r2SCAN+rVV10 predicts that a surface Zn atom (bonded to 5 O; 1.1 Å below the surface's top heavy atom; one of 6 alike) of (0001) face of wurtzite-structure ZnO after hydroxylation, carrying 5.6 OH bridges per nm² (remark: the slab has an unscreened polarization field) has a min. Zn-O bond distance of 1.98 Å and a max. Zn-O bond distance of 2.21 Å.
r2SCAN+rVV10 gives a surface Zn atom (bonded to 3 O, and to N of the adsorbate; 1.5 Å below the adsorbate-free surface's top heavy atom) beside intact adsorbed Zr(NMe2)4 on clean amorphous InGaZnO4 surface (coverage 0.86 per nm²) (remark: one small patch, and a learned potential made the glass; partly dissociated, with a bond stretched by over 18%) a min. Zn-O bond distance of 1.96 Å, a max. Zn-O bond distance of 2.02 Å and an interatomic distance of the Zn-N bond (substrate to adsorbate) of 2.05 Å.